Calculated properties

## ZrNiAgAl [P-6m2]
PBEsol results
resistivity ρ at 300 K: 48.8 micro-ohm cm

## W3Mo5 [P4mm]
r²SCAN results
resistivity ρ at 300 K: 6.5 micro-ohm cm

## LuTiAl6 [P4/mmm]
PBEsol results
resistivity ρ at 300 K: 11.0 micro-ohm cm

## Ta2Al3 [P4/m]
PBEsol results
resistivity ρ at 300 K: 26.0 micro-ohm cm